compound, symmetry, functional, remark, result
Hf3O, "R-3c, rhombohedral", r²SCAN, -, "ħω_p (intraband, unscreened) 2.22 eV; smallest eigenvalue of the unscreened plasma frequency tensor 1.85 eV; solar absorptivity of the opaque material 47 %; VLT (10 nm film) 28 %; interband ε_2 averaged over 800–2500 nm 30"
AgPb2TeO6, R3, r²SCAN, -, partial DOS of Ag 4d states at E_F per eV and Ag atom 0.16; partial DOS of Pb 6s states at E_F per eV and Pb atom 0.12; partial DOS of Pb 6p states at E_F per eV and Pb atom 0.008; partial DOS of Te 5s states at E_F per eV and Te atom 0.001; partial DOS of Te 5p states at E_F per eV and Te atom 0.002; partial DOS of O 2p states at E_F per eV and O atom 0.11
K3PbNp3S8, "R-3m, rhombohedral", r²SCAN+rVV10, -, Np spin moment magnitude (with SOC) 3.04 Bohr magnetons; total spin magnetization with SOC 9.59 μB per formula unit
GeSb3, "R-3m, rhombohedral", r²SCAN+rVV10, "metallic, and in good metals electrons carry most of the heat", bulk modulus divided by modulus of rigidity 3.07; longitudinal elastic wave velocity (v_l) 2.91 km s⁻¹; shear wave velocity 1.38 km s⁻¹; average sound velocity 1.56 km s⁻¹; T_D 152 K; amorphous limit of the lattice thermal conductivity 0.34 W/m·K